DFT results

Within PET-MAD-S 1.6 (machine-learned potential), K2LiBi [#63] is found to have a cell volume per atom of 37.6 Å3/atom.
Zr3TiAs4 [#156] was studied in DFT (r2SCAN), where its cell volume per atom equals 19.7 Å3/atom.
Within MACE-MPA-0 (machine-learned potential), NaVCoP2 [#119] is found to have a cell volume per atom of 15.0 Å3/atom.
GaAl3AsSb3 [#156] (-1% biaxial strain in the (10-10) plane) was studied in DFT (r2SCAN), where its cell volume per atom equals 27.5 Å3/atom.